the gas-phase reaction CrBr3 → CrBr2 + Br was studied in a collision-limit estimate on ωB97M(2)//PBE0-D3(BJ) (remark: not checked against measurements), where its upper limit of log10 k∞ (k∞ in s⁻¹) at 200 °C equals -9.2, its upper limit of log10 k∞ (k∞ in s⁻¹) at 300 °C equals -4.6 and its upper limit of log10 k∞ (k∞ in s⁻¹) at 400 °C equals -1.4.
Within a collision-limit estimate on r2SCAN-D4//PBE0-D3(BJ), the gas-phase reaction TeMe(NHtBu) → TeMe + NHtBu (remark: not checked against measurements; spin-orbit coupling is treated only roughly) is found to have an upper limit of log10 k∞ (k∞ in s⁻¹) at 200 °C of -1.2, an upper limit of log10 k∞ (k∞ in s⁻¹) at 300 °C of 2.4 and an upper limit of log10 k∞ (k∞ in s⁻¹) at 400 °C of 4.8.
Within a collision-limit estimate on ωB97M-V//PBE0-D3(BJ), the gas-phase reaction GaEt3(NH3) → GaEt3 + NH3 (remark: not checked against measurements) is found to have an upper limit of log10 k∞ (k∞ in s⁻¹) at 200 °C of 9.7, an upper limit of log10 k∞ (k∞ in s⁻¹) at 300 °C of 11.0 and an upper limit of log10 k∞ (k∞ in s⁻¹) at 400 °C of 11.8.
the gas-phase reaction Mg(dmp)2 → Mg(dmp) + dmp (dmp: 3-dimethylaminopropyl) was studied in a collision-limit estimate on PBE0-D3(BJ) (remark: not checked against measurements), where its upper limit of log10 k∞ (k∞ in s⁻¹) at 200 °C equals -12.0, its upper limit of log10 k∞ (k∞ in s⁻¹) at 300 °C equals -6.1 and its upper limit of log10 k∞ (k∞ in s⁻¹) at 400 °C equals -2.0.
Within a collision-limit estimate on r2SCAN-D4//PBE0-D3(BJ), the gas-phase reaction BMe(OMe)2 → BMe(OMe) + OMe (remark: not checked against measurements) is found to have an upper limit of log10 k∞ (k∞ in s⁻¹) at 200 °C of -38.4, an upper limit of log10 k∞ (k∞ in s⁻¹) at 300 °C of -28.3 and an upper limit of log10 k∞ (k∞ in s⁻¹) at 400 °C of -21.3.
Within a collision-limit estimate on ωB97M-V//PBE0-D3(BJ), the gas-phase reaction Cu(acac)(N2) → Cu(acac) + N2 (acac: acetylacetonato) (remark: not checked against measurements) is found to have an upper limit of log10 k∞ (k∞ in s⁻¹) at 200 °C of 10.4, an upper limit of log10 k∞ (k∞ in s⁻¹) at 300 °C of 11.5 and an upper limit of log10 k∞ (k∞ in s⁻¹) at 400 °C of 12.3.
Within a collision-limit estimate on r2SCAN-D4//PBE0-D3(BJ), the gas-phase reaction [GaMe2(NH2)]2 → 2 GaMe2(NH2) (remark: not checked against measurements) is found to have an upper limit of log10 k∞ (k∞ in s⁻¹) at 200 °C of 0.1, an upper limit of log10 k∞ (k∞ in s⁻¹) at 300 °C of 3.7 and an upper limit of log10 k∞ (k∞ in s⁻¹) at 400 °C of 6.2.
the gas-phase reaction SbCl2Br → SbCl2 + Br was studied in a collision-limit estimate on CCSD(T)//PBE0-D3(BJ) (remark: not checked against measurements), where its upper limit of log10 k∞ (k∞ in s⁻¹) at 200 °C equals -13.2, its upper limit of log10 k∞ (k∞ in s⁻¹) at 300 °C equals -8.1 and its upper limit of log10 k∞ (k∞ in s⁻¹) at 400 °C equals -4.5.
Within a collision-limit estimate on ωB97M(2)//PBE0-D3(BJ), the gas-phase reaction Hf(nPr)(NMe2)3 → Hf(NMe2)3 + nPr (remark: not checked against measurements) is found to have an upper limit of log10 k∞ (k∞ in s⁻¹) at 200 °C of -15.4, an upper limit of log10 k∞ (k∞ in s⁻¹) at 300 °C of -9.2 and an upper limit of log10 k∞ (k∞ in s⁻¹) at 400 °C of -4.8.
Within a collision-limit estimate on ωB97M-V//PBE0-D3(BJ), the gas-phase reaction ReF2 → ReF + F (remark: not checked against measurements; a ground state's spin is unsure) is found to have an upper limit of log10 k∞ (k∞ in s⁻¹) at 200 °C of -41.3, an upper limit of log10 k∞ (k∞ in s⁻¹) at 300 °C of -31.2 and an upper limit of log10 k∞ (k∞ in s⁻¹) at 400 °C of -24.1.
Within a collision-limit estimate on r2SCAN-D4//PBE0-D3(BJ), the gas-phase reaction Cu(OtBu) → Cu + OtBu (remark: not checked against measurements) is found to have an upper limit of log10 k∞ (k∞ in s⁻¹) at 200 °C of -12.2, an upper limit of log10 k∞ (k∞ in s⁻¹) at 300 °C of -7.2 and an upper limit of log10 k∞ (k∞ in s⁻¹) at 400 °C of -3.7.
Within a collision-limit estimate on CCSD(T)//PBE0-D3(BJ), the gas-phase reaction Ba(OH)2 → Ba(OH) + OH (remark: not checked against measurements) is found to have an upper limit of log10 k∞ (k∞ in s⁻¹) at 200 °C of -31.3, an upper limit of log10 k∞ (k∞ in s⁻¹) at 300 °C of -22.9 and an upper limit of log10 k∞ (k∞ in s⁻¹) at 400 °C of -17.1.